* monoclinic TlBiO2 (P2/c): r²SCAN magnetic moment per atom 0.0 μB/atom
* triclinic Cr2SiO5 (P-1): harmonic phonons (r2SCAN, with PBEsol+U's Born charges) min ω_opt(Γ) (r2SCAN, < 0 if imaginary) 157 cm^-1, max. phonon frequency at q = 0 (r2SCAN, without NAC) 965 cm^-1, lowest phonon frequency at cell-doubling wave vectors from r2SCAN (negative values denote imaginary modes) 94 cm^-1, largest-magnitude imaginary frequency in the r2SCAN phonon spectrum (shown as negative, 0 if none) 0 cm^-1, maximum phonon wavenumber at the r2SCAN level 1032 cm^-1, first moment of the normalized r2SCAN phonon density of states 480 cm^-1